Simulation summary

Mg14AgAl (P4/mmm, #123) by r²SCAN => average Bader charge of Mg 0.56 e, average Bader charge of Ag -3.75 e, average Bader charge of Al -4.14 e
C10H12N6O4S2 (P-1, #2) by r2SCAN+rVV10 => average Bader charge of C 0.53 e, average Bader charge of H 0.26 e, average Bader charge of O -1.32 e, average Bader charge of N -1.17 e, average Bader charge of S 1.90 e
Sr2NbO3N (Cmcm, #63) by r²SCAN => average Bader charge of Sr 1.58 e, average Bader charge of Nb 2.67 e, average Bader charge of O -1.40 e, average Bader charge of N -1.63 e
C5H6O7U (P21) by r2SCAN+rVV10 => average Bader charge of U 3.11 e, average Bader charge of H 0.16 e, average Bader charge of C 0.78 e, average Bader charge of O -1.15 e
Ca2Cu17 (R-3m, #166) by r²SCAN => average Bader charge of Ca 1.40 e, average Bader charge of Cu -0.17 e
Ti2IrZn2 (Cmmm) by r²SCAN => average Bader charge of Ti 1.31 e, average Bader charge of Ir -1.76 e, average Bader charge of Zn -0.43 e
HfNi15Al4 (P4/mmm, #123) by r²SCAN => average Bader charge of Hf 1.58 e, average Bader charge of Ni -0.64 e, average Bader charge of Al 2.02 e
La3Mg7In2 (R-3m, #166) by r²SCAN => average Bader charge of La 0.98 e, average Bader charge of Mg 0.30 e, average Bader charge of In -2.52 e
defect chalcopyrite CdAl2S4 (I-4) by r²SCAN => average Bader charge of Cd 0.96 e, average Bader charge of Al 2.35 e, average Bader charge of S -1.41 e
HfZr2Ni4Bi2Sb2 (I-42m, #121) by r²SCAN => average Bader charge of Hf 1.59 e, average Bader charge of Zr 1.55 e, average Bader charge of Ni -0.74 e, average Bader charge of Bi -0.44 e, average Bader charge of Sb -0.42 e
ScRh4B4 (P42/nmc, #137) by r²SCAN => average Bader charge of Sc 1.73 e, average Bader charge of Rh -0.36 e, average Bader charge of B -0.08 e
CrTiV2O6 (R3) by r2SCAN+U => average Bader charge of Cr 1.84 e, average Bader charge of Ti 2.31 e, average Bader charge of V 1.80 e, average Bader charge of O -1.29 e